Simulation summary

* Au4SnSiS6 (Cm, No. 8): r²SCAN+SOC formation energy -0.31 eV atom⁻¹
* SbNbO4 (Cmc21, No. 36), (001)-plane biaxial strain: -0.8%: HSEsol calculated minimum direct band gap 3.503 eV; vs experiment: unstrained SbNbO4 (Pna21): band gap 3.12 eV (powder)
* Ba3As5PN8O6 (P1, No. 1): SevenNet-0 (machine-learned potential) incompressibility 59 GPa
* WPt4Al3 (P4/mmm): HSE06 mean atomic volume 14.5 Å^3/atom
* In2AlGaP3As (Cm, No. 8): PBEsol mean atomic volume 23.3 Å^3/atom
* Al3PAs2 (P63mc, No. 186): PET-MAD-S 1.6 (machine-learned potential) (remark: without LO-TO splitting) highest phonon wavenumber at q = 0 (without LO–TO splitting) 453 cm^-1
* Si (Cmmm, No. 65): HSE06 calculated electronic band gap 0.00 eV; vs experiment: Si (Fd-3m): band gap 1.11 eV (300 K)
* ScZrV2Bi2 (I4mm, No. 107): PET-OMAD-S (machine-learned potential) formation energy -0.16 eV atom⁻¹
* MgZn7S5Se3 (P3m1, No. 156): AM05 calculated electronic band gap 1.55 eV
* body-centered cubic Ba: HSE06 electronic density of states near the Fermi level (within about 0.2 eV) 0.984 states/eV per atom, mean Fermi speed 4.757 10⁵ m/s
* CrP2 (P63/mmc, No. 194): HSE06 formation energy -0.03 eV atom⁻¹
* Li2TlSb (Fm-3m, No. 225): r²SCAN mean atomic volume 21.8 Å^3/atom
* TlPbGaBr6 (P3, No. 143): r²SCAN mean atomic volume 32.6 Å^3/atom
* SnCl4 (I-42m, No. 121): rVV10 mean atomic volume 29.5 Å^3/atom
* Sc2InAlN4 (R-3m, No. 166), uniaxial strain ε = +2% along [0001]: r²SCAN strain energy per atom 5.386 meV per atom, uniaxial stress (tension positive) 8.211 GPa
* TiPd5Si4 (P4/mmm, No. 123): r²SCAN+D3(BJ)-ATM net spin moment 0.12 μB/atom